Computed values

PtPdS4, sheet, -3% biaxial strain in its plane
functional: PET-MAD-S 1.6 (machine-learned potential)
energy relative to the unstrained cell: 17.43 meV/atom
mean in-plane stress, positive in tension: -2.764 N/m

anatase (titania), -1% biaxial strain in the (100) plane
functional: Buckingham (force field)
energy relative to the unstrained cell: 2.904 meV/atom
mean in-plane stress, positive in tension: -4.196 GPa